DFT results

CaNiGe (P21/c) | DFT (r2SCAN) | electronic DOS at the Fermi energy: 0.29 per eV per atom
TiNbGe (P4/nmm) | DFT (r2SCAN) | average spin moment per Ti atom including induced moments: 0.49 μ_B
GaInZnSc (Pmmm, No. 47) | DFT (r2SCAN) | C11: 152 GPa | C12: 47.6 GPa | C13: 45.2 GPa | C22: 155 GPa | C23: 46.3 GPa | C33: 145 GPa
Na2TlPuO6 (P21/c) | hybrid DFT (HSE06) | calculated E_g (direct): 2.68 eV
In₂Mg₁₅Sr₂ (R3̄m, No. 166) | DFT (r2SCAN) | cell volume per atom: 25.4 A^3/atom
YPdAuZn (R3m) | DFT (r2SCAN) | C11: 163 GPa | C12: 90.9 GPa | C13: 70.7 GPa | C33: 103 GPa | C44: 32.2 GPa | C14: 11.4 GPa
GaLa₄AsSe₂ (P2/m, No. 10) | r2SCAN+rVV10 | La 5d PDOS at E_F (states/eV/La atom): 0.33 | La 4f PDOS at E_F (states/eV/La atom): 0.046 | Ga 4s PDOS at E_F (states/eV/Ga atom): 0.001 | Ga 4p PDOS at E_F (states/eV/Ga atom): 0.57 | As 4s PDOS at E_F (states/eV/As atom): 0.001 | As 4p PDOS at E_F (states/eV/As atom): 0.046
LaTlSe₂ (R3̄m, No. 166) | r2SCAN+rVV10 | basal-plane hole effective mass: 0.48 m₀ | hole mass parallel to the c-axis: 0.26 m₀
C₂₆H₂₄Cl₂N₈NiO₁₀S₂ (P1̄, No. 2) | r2SCAN+rVV10 | electron effective mass m_n* (density of states): 8.9 m₀ | N_c at 300 K: 6.7e+20 per cm³ | energy of the next same-spin conduction band above the lowest conduction band: 0.10 eV | absolute energy difference between the majority- and minority-spin conduction band edges: 0.01 eV | valence band DOS mass: 13 m₀ | hole effective density of states (Nv) at 300 K: 1.1e+21 per cm³
Ga₃In₂Sr₃ (Cmcm, No. 63) | DFT (r2SCAN) | occupation n_4p per Ga atom: 2.6 | occupied Ga 4p band centre relative to E_F: -1.94 eV
Bi₄Y₇ (C2/m, No. 12) | r2SCAN+rVV10 | cell volume per atom: 30.1 A^3/atom
Cu₂Ni₄Y₃ (C2/m, No. 12) | DFT (r2SCAN) | G: 34.7 GPa | elastic modulus: 93.9 GPa | lateral contraction ratio ν: 0.35 | mass per unit volume: 6.85 g/cc | modulus of hydrostatic compression: 106 GPa | universal anisotropy index (5G_V/G_R + K_V/K_R − 6): 0.81